{"compound": "Ni2Cu3La", "space_group": "P6/mmm, hexagonal", "method": "r²SCAN", "volume [Å^3/atom]": 14.7}